First-principles data

harmonic transition-state theory on rev-vdW-DF2 run on CH3NH2(a) → CH3NH(a) + H(a) on the Al-terminated (100) face of NiAl (remark: this method missed its lab check on barriers) finished: base-10 logarithm of the forward reaction rate constant in s⁻¹ at 200 °C = 6.4, base-10 logarithm of the forward reaction rate constant in s⁻¹ at 300 °C = 7.6, base-10 logarithm of the forward reaction rate constant in s⁻¹ at 400 °C = 8.5, log10 of the backward rate constant in site⁻¹ s⁻¹ at 300 °C and unit coverages = -1.0, log10 of the probability of reaction per surface impingement from the gas at 300 °C = 0.0